Calculated properties

r2SCAN run on hexagonal MnPtGa [P6̄m2, hexagonal] finished: partial DOS of Mn 3d states at EF per eV and Mn atom = 0.33, partial DOS of Pt 5d states at EF per eV and Pt atom = 0.27, partial DOS of Ga 4s states at EF per eV and Ga atom = 0.068, partial DOS of Ga 4p states at EF per eV and Ga atom = 0.30